First-principles data

Cu11O2(AsO4)6 [P-1] by Boltzmann equation in r²SCAN+U (remark: without scattering by spins) => ratio of maximum to minimum directional lattice thermal conductivity at 300 K from the Boltzmann transport equation with r2SCAN+U 1.26, r2SCAN+U BTE phonon thermal conductivity κ_ph in the direction of poorest heat conduction at 300 K 1.68 W m⁻¹ K⁻¹, isotropically averaged lattice contribution to the thermal conductivity at 300 K (DFT+U, r2SCAN functional) 1.91 W m⁻¹ K⁻¹
ordered Mg0.25Hg0.25Cd0.5Te [I-42m] by derived from AMSET without the carriers' screening of phonons (r²SCAN's bands fitted to HSE06's, with spin-orbit coupling), and from the phonons' Boltzmann equation (r²SCAN+rVV10) => ZT_max (n-type, T = 600 K, κ_ph scaled from 300 K) 0.308
Dy2Hg3 [I4/mmm] by r²SCAN => volume per atom 24.3 A^3/atom
ZrIr3Si2 [C2/m] by r²SCAN+rVV10, from the optical spectrum => plasma frequency of the Drude term 2.42 eV
ScInTe3 [R3m], temperature: 300 by Boltzmann equation in the hybrid HSE06+D3 (remark: relaxed again to a volume 9% smaller than its try's) => orientationally averaged κ_ph at T = 300 K from the BTE with HSE06 force constants 4.30 W m⁻¹ K⁻¹, HSE06 lattice thermal conductivity along the least conductive direction at 300 K 2.18 W m⁻¹ K⁻¹, ratio of κ_L along the most conductive direction to that along the least conductive at 300 K (Boltzmann transport, HSE06) 2.46, average fractional linewidth Γ/ω at T = 300 K from the HSE06 phonon BTE 1.10 %, relative coherence contribution to the lattice thermal conductivity at 300 K (BTE, HSE06) 1.09 %
Zr3Zn2O [P4132] by r²SCAN, for the best-conducting or the mean polarisation (remark: above a zero of ε1 at 0.81 eV that is too damped to count) => lowest plasmon energy (best-conducting or mean polarization) 15.01 eV
YVO2(SeO3)2 [P21/c] by Boltzmann equation in r²SCAN => proportion of κ_L due to wave-like phonon tunnelling at 300 K (Boltzmann equation, r2SCAN) 37.09 %, max-to-min anisotropy ratio of the phonon thermal conductivity at 300 K from r²SCAN BTE calculations 1.52, lattice contribution to the thermal conductivity along the least conducting axis at 300 K, calculated by solving the BTE with the r²SCAN functional 0.78 W m⁻¹ K⁻¹, mean fractional phonon linewidth at T = 300 K from r²SCAN Boltzmann transport calculations 4.25 %
HgPdP2O7 [C2/c] by HSE06 => theoretical E_g (direct) 3.53 eV
CaNi4In6 [I-42m] by r²SCAN => λ × mean-squared phonon energy from r2SCAN (SOC correction included, if any) 78 meV², Allen-Dynes logarithmic average frequency ω_ln (r2SCAN, any SOC correction included) 13.0 meV
Pt2SnBi3 [R-3] by r²SCAN+rVV10 => magnetization M 0.00 Bohr magnetons per atom
Y3Au3Sb4 [I-43d], temperature: 300, mass of: Au, mass: 63.5 by Boltzmann equation in r²SCAN, with Au's mass set to 63.5 => wave-like tunneling fraction of the lattice thermal conductivity at 300 K from the Boltzmann transport equation in r2SCAN with the mass of one element altered 11.67 %, four-phonon scattering fraction for heat-carrying modes at 300 K from the Boltzmann transport equation with r2SCAN and an altered atomic mass for one element 5.8 %, phonon MFP at 50% κ_L accumulation at 300 K from the r2SCAN BTE with the atomic mass of one element modified 29.4 nm, r2SCAN phonon thermal conductivity in the a direction at 300 K from Boltzmann transport theory with one element's mass artificially altered 1.87 W m⁻¹ K⁻¹, r2SCAN lattice thermal conductivity κ_lat in the b direction at 300 K from the Boltzmann transport equation with one element's mass altered 1.87 W m⁻¹ K⁻¹, c-axis lattice thermal conductivity at 300 K from the Boltzmann transport equation in r2SCAN with the atomic mass of one element altered 1.87 W m⁻¹ K⁻¹
enargite Cu3AsS4 by HSE06, on the structure from r²SCAN => HSE06 electronic dielectric constant 8.80
bcc cobalt, double counting: fixed, bands: r2scan, kelvin: 600 by r²SCAN+DMFT at 600 K with a fixed double counting => sensitivity of the electrical resistivity to a factor-of-ten decrease in the assumed scattering rate 29 %, S²σ (paramagnetic, DMFT, T = 600 K) 0.1 μW/(cm K²), paramagnetic-state electron thermal conductivity at 600 K from dynamical mean-field theory 37.2 W m⁻¹ K⁻¹
cubic silver(I) oxide by r²SCAN => E_f -0.15 eV/atom [experiment: formation enthalpy -30.6 kJ/mol (298 K)]
Na2ReBr6 [P21/c] by r²SCAN+rVV10 => calculated density 4.83 g/cm^3, formation energy with respect to competing phases -27 meV/atom, E_coh 3.15 eV/atom
Ba2Cu3VS6 [C2/c] by r²SCAN+rVV10 => shear modulus of elasticity 20 GPa, E-modulus 53 GPa
Sr3GeO5 [I4cm] by r²SCAN+rVV10 => volume per atom 14.6 A^3/atom
TaAu3 [Pm-3m] by r²SCAN => volume per atom 17.8 A^3/atom
ordered ZnSnSb1.5As0.5 [C2] by r²SCAN+rVV10 => lattice thermal conductivity along the most conductive direction at 300 K (BTE, r2SCAN) 11.06 W m⁻¹ K⁻¹, Δκ_L/κ_L from natural to isotopically pure composition (r2SCAN+vdW, 300 K) 1.85 %
Mn7SnN2 [P4/mmm] by r²SCAN => E_f -0.32 eV/atom
BaGeTeO6 [P-6c2] by r²SCAN+rVV10 => volume per atom 14.5 A^3/atom
pyrite-type lead dioxide by r²SCAN => E_f -0.93 eV/atom [experiment: PbO2 (P42/mnm): formation enthalpy -0.94823 eV/atom (298 K)]
AgCdGaTe3 [Cc] by r²SCAN+rVV10 => volume per atom 31.6 A^3/atom
LiGd2RuO6 [P21/c], (100)-oriented surface by r²SCAN => E_surf 1.20 J m-2
Dy6Ni2Pb [Immm] by r²SCAN => mean interband contribution to Im ε between 800 and 2500 nm 37.9, spectrally averaged (700–1350 nm) volume-normalised absorption of a small nanosphere in water 5.6 μm² per μm³, spectrally averaged (400–700 nm) volume-normalised absorption of a small nanosphere in water 17.0 μm² per μm³
Sn5Se7 [C2/m] by r²SCAN+rVV10 => volume per atom 26.7 A^3/atom
Li4Mn3O8 [R-3m] by r²SCAN+U => mean free path at which the normalized cumulative κ_ph reaches 0.5 at 300 K in r²SCAN+U BTE calculations 31.5 nm, Γ_4ph/Γ_total of heat-carrying phonons at 300 K (r2SCAN+U, BTE) 5.6 %
V2O3(OH)2 [C2/m] by r²SCAN+rVV10 => magnetization M 0.22 Bohr magnetons per atom
LuCu2 [I4/mmm] by r²SCAN => volume per atom 16.3 A^3/atom
Mg2MnNb2O8 [C2/c] by r²SCAN+U => magnetization M 0.00 Bohr magnetons per atom
Mg2CdWO6 [R3], wavelength: 589 by HSE06 => refractive index n at 589 nm from the HSE06 band structure 2.06, birefringence at 589 nm from the HSE06 band structure 0.050
Cu2MgGeTe4 [I-42m] by strained cells' levels (r²SCAN, without spin-orbit coupling) => deformation potential constant E_1 for electrons 3.5 eV